* GdWMoB6 (Pmma): r2SCAN ρ$_{calc}$ 9.25 g/cc, signed distance to the hull of all other phases (positive above) 86 meV per atom, atomization energy per atom 6.56 eV per atom, electronic DOS g(E$_F$) 0.32 per eV per atom